{"formula": "Ni2BaAs2 (001)", "sg": "C2/m", "case": "7.9 Å film", "xc": "DFT (PBE)", "E_surf [J/m²]": 0.57}
{"formula": "Al2CuAg2 (001)", "sg": "C2/m", "case": "13.9 Å film", "xc": "EAM (force field)", "E_surf [J/m²]": 1.21}
{"formula": "FeCo (001)", "sg": "Imma", "case": "4.0 Å film", "xc": "DFT (PBEsol)", "E_surf [J/m²]": 2.55}
{"formula": "CoNiB2", "sg": "Pmn21", "case": "(100) surface, 4.5 Å film", "xc": "PET-OMat-S (machine-learned potential)", "E_surf [J/m²]": 2.70}
{"formula": "B11 ZrAg", "sg": "P4/nmm", "case": "(100) surface, 5.2 Å film", "xc": "PET-OMat-S (machine-learned potential)", "E_surf [J/m²]": 1.52}
{"formula": "WAs", "sg": "P63mc", "case": "(10-10) surface, 10.5 Å film", "xc": "DFT-LDA", "remark": "doubtful: it includes the strain energy of another functional's geometry", "E_surf [J/m²]": -0.22}
{"formula": "NiCo2Si6 (10-10)", "sg": "P-3m1", "case": "13.0 Å film", "xc": "DFT (PBEsol)", "E_surf [J/m²]": 2.13}
{"formula": "B1 InN (001)", "case": "13.9 Å film", "xc": "MS2", "remark": "doubtful: it includes the strain energy of another functional's geometry", "E_surf [J/m²]": 0.98}
{"formula": "Nb3AsP2 (010)", "sg": "Imm2", "case": "15.2 Å film", "xc": "DFT (PBE)", "E_surf [J/m²]": 2.41}
{"formula": "NiFeB2 (100)", "sg": "Pmn21", "case": "4.6 Å film", "xc": "DFT (PBE)", "remark": "doubtful", "E_surf [J/m²]": 2.95}
{"formula": "Ni2CoSi6 (001)", "sg": "Immm", "case": "17.1 Å film", "xc": "r2SCAN meta-GGA", "remark": "doubtful: it includes the strain energy of another functional's geometry", "E_surf [J/m²]": 1.54}
{"formula": "PtSnSe", "sg": "P213", "case": "(001) surface, 12.7 Å film", "xc": "DFT (PBEsol)", "remark": "doubtful: it includes the strain energy of another functional's geometry", "E_surf [J/m²]": 0.89}
{"formula": "hexagonal FeTe (11-20)", "case": "8.0 Å film", "xc": "MACE-MPA-0 (machine-learned potential)", "E_surf [J/m²]": 0.59}
{"formula": "NbTiSi4 (010)", "sg": "Amm2", "case": "3.5 Å film", "xc": "DFT (PBE)", "remark": "doubtful: it includes the strain energy of another functional's geometry", "E_surf [J/m²]": 2.04}
{"formula": "Na5Cl3Br2", "sg": "C2/m", "case": "(100) surface, 18.2 Å film", "xc": "DFT (PBEsol)", "E_surf [J/m²]": 0.22}
{"formula": "BeCdHgSe3", "sg": "P3m1", "case": "(11-20) surface, 4.1 Å film", "xc": "DFT-LDA", "remark": "doubtful: it includes the strain energy of another functional's geometry", "E_surf [J/m²]": 0.37}
{"formula": "orthorhombic CaH2 (010)", "case": "8.8 Å film", "xc": "SCAN", "remark": "doubtful: it includes the strain energy of another functional's geometry", "E_surf [J/m²]": 0.75}
{"formula": "TaWSi4", "sg": "Cmmm", "case": "(010) surface, 12.0 Å film", "xc": "DFT (PBEsol)", "E_surf [J/m²]": 2.49}
{"formula": "Ni2CoFe3 (110)", "sg": "Pmmm", "case": "8.2 Å film", "xc": "PET-OMat-S (machine-learned potential)", "E_surf [J/m²]": 2.14}
{"formula": "VScC2 (11-20)", "sg": "R-3m", "case": "4.6 Å film", "xc": "DFT (PBE)", "E_surf [J/m²]": 2.75}
{"formula": "Cr2AsSb (11-20)", "sg": "P-6m2", "case": "7.6 Å film", "xc": "DFT (PBE)", "E_surf [J/m²]": 1.01}
{"formula": "Al3NPAs (11-20)", "sg": "P3m1", "case": "5.5 Å film", "xc": "DFT-LDA", "remark": "doubtful: it includes the strain energy of another functional's geometry", "E_surf [J/m²]": 0.75}
{"formula": "VHfO4 (010)", "sg": "Pc", "case": "4.9 Å film", "xc": "DFT (PBE)", "E_surf [J/m²]": 0.67}
{"formula": "InNiTh (10-10)", "sg": "P-62m", "case": "12.5 Å film", "xc": "PET-OMat-S (machine-learned potential)", "E_surf [J/m²]": 1.24}
{"formula": "NiFe2 (10-10)", "sg": "P-3m1", "case": "10.5 Å film", "xc": "EAM (force field)", "E_surf [J/m²]": 1.77}
{"formula": "Cd4CsP3 (11-20)", "sg": "R-3m", "case": "6.5 Å film", "xc": "r2SCAN meta-GGA", "E_surf [J/m²]": 0.50}
{"formula": "Fe2CoNi", "sg": "Imm2", "case": "(100) surface, 4.9 Å film", "xc": "r2SCAN meta-GGA", "remark": "doubtful: it includes the strain energy of another functional's geometry", "E_surf [J/m²]": 2.20}
{"formula": "MoTaN2 (10-10)", "sg": "P-3m1", "case": "5.0 Å film", "xc": "DFT (PBEsol)", "E_surf [J/m²]": 2.20}
{"formula": "Sn6Cu2Au3Co (10-10)", "sg": "P-3m1", "case": "10.8 Å film", "xc": "PET-OMat-S (machine-learned potential)", "E_surf [J/m²]": 0.60}
{"formula": "Ga3CaSi (100)", "sg": "I4mm", "case": "9.0 Å film", "xc": "PBE+D3", "remark": "doubtful: it includes the strain energy of another functional's geometry", "E_surf [J/m²]": 0.73}
{"formula": "CuCo2 (001)", "sg": "P2/m", "case": "18.2 Å film", "xc": "MACE-MPA-0 (machine-learned potential)", "E_surf [J/m²]": 1.55}
{"formula": "AlAgRuTi (110)", "sg": "F-43m", "case": "6.6 Å film", "xc": "PET-OMAD-S (machine-learned potential)", "E_surf [J/m²]": 1.67}